DFT results

## InNi2Pr [Pmma], (100) facet, terminated by PrNiIn over Ni and, on the other side, terminated by Ni over PrNiIn
r2SCAN meta-GGA results
average surface energy: 1.34 J m⁻²
mean tensile surface stress τ (in-plane average): 1.0 N/m

## alpha-Bi2O5Se, zirconium replacing bismuth, Wyckoff 8d, x = 0.11, y = 0.09, z = 0.47, optimal growth conditions for forming this defect
r²SCAN+rVV10 with HSE06 band edges results
remark: further charges may be stable
defect formation energy E^f for a mid-gap Fermi level: 0.76 eV